* Ba2InTiS5 (Cmc21): r2SCAN+rVV10 antiferromagnetic ordering temperature 16 K, mean-field estimate of the ordering temperature 72 K, Curie-Weiss temperature θ_CW 58 K, highest magnon speed 5.3 km/s
* Na4NiPd3O8 (C2/m): r2SCAN+U antiferromagnetic ordering temperature 1.4 K
* Co2La2O5 (#62): r2SCAN meta-GGA antiferromagnetic ordering temperature 222 K, mean-field estimate of the ordering temperature 335 K, Curie-Weiss temperature θ_CW -242 K, magnon bandwidth 76 meV, highest magnon speed 14 km/s
* HfMnN3Sr (#11): r2SCAN meta-GGA antiferromagnetic ordering temperature 126 K, mean-field estimate of the ordering temperature 993 K, magnon bandwidth 119 meV
* Y2ScGa (P4/mmm): r2SCAN meta-GGA antiferromagnetic ordering temperature 432 K, mean-field estimate of the ordering temperature 727 K, Curie-Weiss temperature θ_CW 523 K, highest magnon speed 28 km/s, lowest magnon velocity 20 km/s
* Hf2Mn (#12): r2SCAN meta-GGA (remark: With all its spins parallel, the crystal lies 21 meV per spin above this order in r2SCAN, which is far less than in the model. So its spins don't follow the model, and none of these values can be relied on) antiferromagnetic ordering temperature 531 K, mean-field estimate of the ordering temperature 734 K, Curie-Weiss temperature θ_CW 254 K, magnon bandwidth 195 meV, highest magnon speed 30 km/s, lowest magnon velocity 23 km/s
* Mn2WGe (I4/mmm): r2SCAN meta-GGA antiferromagnetic ordering temperature 675 K, mean-field estimate of the ordering temperature 869 K, Curie-Weiss temperature θ_CW 440 K, magnon bandwidth 215 meV, highest magnon speed 29 km/s
* CoIrRuTa (#47): r2SCAN meta-GGA antiferromagnetic ordering temperature 283 K, Curie-Weiss temperature θ_CW -248 K, highest magnon speed 99 km/s, lowest magnon velocity 59 km/s